Simulation summary

According to HSE06, Mg2ZnO3 (P-6m2) has a calculated smallest direct gap of 4.216 eV.